| Compound | Space group | System | Functional | Remark | Result | lab value |
|---|---|---|---|---|---|---|
| RhIn2 | I4/mcm | - | DFT (PBEsol) | - | lowest zone-center optical phonon frequency (negative if imaginary) 71.36 cm^-1; ρ_ph(300 K) in the ab plane 10.81 μΩ-cm; phonon contribution to the c-axis resistivity at 300 K 22.76 μΩ-cm; EPC constant λ 0.572; average distance an electron travels between collisions at 300 K 8.513 nm | - |
| tetragonal CaOsPtSi2 | I-4m2, tetragonal | - | DFT (r2SCAN) | - | lowest zone-center optical phonon frequency (negative if imaginary) 123.4 cm^-1 | - |
| orthorhombic NiInSn | Ima2, orthorhombic | cell parameters taken from AgInSn | DFT (PBEsol) | - | lowest zone-center optical phonon frequency (negative if imaginary) 39.57 cm^-1 | - |
| monoclinic Sr2CrNbO6 | C2/m, monoclinic | - | PET-OMat-S+D3(BJ) (machine-learned potential) | not the ground state | lowest zone-center optical phonon frequency (negative if imaginary) 58.40 cm^-1 | - |
| tetragonal SrMg2PtIn | I4mm, tetragonal | - | PET-OMat-S (machine-learned potential) | - | lowest zone-center optical phonon frequency (negative if imaginary) 67.35 cm^-1 | - |
| tetragonal CaIr2SiGe | I4mm, tetragonal | -1% biaxial strain parallel to (100) | PET-OMat-S (machine-learned potential) | - | lowest zone-center optical phonon frequency (negative if imaginary) 122.4 cm^-1 | - |
| trigonal ordered Ga0.5Al1.5NP | P3m1, trigonal | - | hybrid DFT (HSE06) | - | lowest zone-center optical phonon frequency (negative if imaginary) 82.76 cm^-1 | - |
| monoclinic Sr2CN2BrI | Cm, monoclinic | - | DFT (PBEsol) | - | lowest zone-center optical phonon frequency (negative if imaginary) 59.14 cm^-1; average ε_∞ 3.580; long-wavelength index of refraction (isotropic average) 1.892 | - |
| K2BaMo2O8 | R-3m | -1% uniaxial strain along [1-100] | DFT (r2SCAN) | - | lowest zone-center optical phonon frequency (negative if imaginary) -27.73 cm^-1; average ε_∞ 2.948; long-wavelength index of refraction (isotropic average) 1.717 | - |
| rhombohedral ordered Cd0.4Zn0.6S0.4Te0.6 | R3m, rhombohedral | pressure: 1.5 GPa | Stillinger-Weber (force field) | - | lowest zone-center optical phonon frequency (negative if imaginary) 36.25 cm^-1 | - |
| monoclinic Nb2O5 (diniobium pentoxide) | C2/m, monoclinic | +1.6% strain along [100], no Poisson relaxation | DFT (r2SCAN) | - | lowest zone-center optical phonon frequency (negative if imaginary) 81.25 cm^-1; average ε_∞ 3.969; long-wavelength index of refraction (isotropic average) 1.992 | unstrained Nb2O5 (B, C2/c): refractive index = 2.64 (at 632.8 nm) |
| trigonal ordered In0.25Ga0.75P0.75Sb0.25 | P3m1, trigonal | pressure: 2 GPa | DFT (r2SCAN) | - | lowest zone-center optical phonon frequency (negative if imaginary) 43.06 cm^-1 | - |